Calculated properties

- O interstitial in the interfacial region of Al2O3 on As-terminated (001) In0.5Ga0.5As, 3.1 Å into the In0.5Ga0.5As from interface 1, the upper As-terminated (001) face of In0.5Ga0.5As against Al2O3, bonded to 1 As + 1 Ga at charge 0, bonded to 1 Al + 1 Ga at charge -2: HSE06 (remark: one site in one model; its depth differs with its charge; this method missed its lab check) isotropic HFCC (75As) of the atom with the largest spin population, charge state -1 126.4 MHz